Computed values

| crystal | system | theory | remark | result |
|---|---|---|---|---|
| the reaction NH3* + Cl* → NH2* + HCl* on Mo(110) precovered with 5.3 Cl per nm² | 1.12 nm² cell | harmonic transition-state theory on RPBE//rev-vdW-DF2 | the layer rearranges into a higher form than its reference, and a lower one may exist; a lower minimum lies just before the saddle | log10 of the forward reaction rate per site in s⁻¹ at unit coverages and 200 °C -1.5; log10 of the forward reaction rate per site in s⁻¹ at unit coverages and 300 °C 1.0; log10 of the forward reaction rate per site in s⁻¹ at unit coverages and 400 °C 2.7 |
| the reaction Ru(C2H4)* → Ru* + C2H4* on Ru(10-15) | - | harmonic transition-state theory on r²SCAN+rVV10//rev-vdW-DF2 | the same calculation in rev-vdW-DF2 missed its lab check on barriers; no saddle was found on the path | log₁₀ of the forward rate constant k_f (s⁻¹) at 200 °C 10.2; log₁₀ of the forward rate constant k_f (s⁻¹) at 300 °C 10.8; log₁₀ of the forward rate constant k_f (s⁻¹) at 400 °C 11.2; log10 of the reverse rate constant in s⁻¹ at 300 °C, per site at unit coverages 10.8 |